Computed values

Within r2SCAN meta-GGA, Sr2Zn2In5Ga intermetallic (Amm2) is found to have a DOS near E_F (about ±0.4 eV) of 0.281 states/eV per atom and a mixing energy relative to SrZnIn3 and SrZnGa3 in the I4mm structure of -0.581 meV atom⁻¹.